{"compound": "amorphous Ga2O3", "system": "Ga atom (bonded to 4 O; 3.50 Å from the defect) at interstitial H (charge -1; as a hydroxyl; nearest metals Ga at 2.4 Å, Ga at 2.4 Å, Ga at 2.9 Å, Ga at 3.3 Å and Ga at 3.4 Å)", "method": "DFT-r2SCAN", "remark": "not checked against measurements; a learned potential made the glass; metals trap two of the electrons; includes a lasting rearrangement of the glass; without the cell's charged background, about 0.2 eV higher per unit of positive charge; with the core hole its sign may differ", "Ga 1s BE shift (initial state only) vs. mean Ga BE of the defect-free film [eV]": -0.15, "Ga 1s binding energy shift without final-state effects, relative to the same atom in the absence of the defect [eV]": 0.08}
{"compound": "amorphous InGaZnO4", "system": "O atom (bonded to 3 In and 1 Zn; to 2 In and 2 Zn without the defect; 2.92 Å from the defect) at an O vacancy with one H 4.2 Å away (charge -1; as H on metal; the missing O was bonded to 2 In, 1 Ga and 1 Zn; the metals nearest to the vacant site are In at 1.6 Å, In at 2.0 Å, Zn at 2.2 Å, Ga at 3.3 Å and Ga at 3.4 Å)", "method": "DFT-r2SCAN", "remark": "such values missed their lab check; a learned potential made the glass; metals trap two of the electrons, and in HSE06 such forms are almost never as stable as charge +1", "¹⁷O QCC (C_Q) [MHz]": -2.37, "quadrupole asymmetry parameter η": 0.57}